At the PET-OMat-S (machine-learned potential) level, Ga8RuU2 [P4/mmm, No. 123] (uniaxial strain ∥ [001]: +1.6%) (remark: not the ground state) shows a strain energy per atom of 1.700 meV atom⁻¹ and a uniaxial tensile stress (negative in compression) of 1.801 GPa. At the r2SCAN level, YPd2Sn2 [I4/mmm] shows a reflectivity R(λ = 589 nm) of 43.16 %, an optical constant n at 589 nm of 1.989, an absorption index k at 589 nm of 2.250, an optical constant n at 193 nm of 1.462 and an absorption index k at 193 nm of 1.852.